## SiI4 adsorbed on Ru(0001)-(2×2)-O with 0.25 ML O in hcp hollows, coverage 0.99 per nm², intact
r²SCAN+rVV10 results
remark: at best metastable, as a reacted form is lower in r2SCAN+rVV10
shortest adsorbate–surface I–Ru distance: 2.76 Å
shortest adsorbate–surface Si–O distance: 1.68 Å
largest Δd(I-Si) on adsorption: 0.260 Å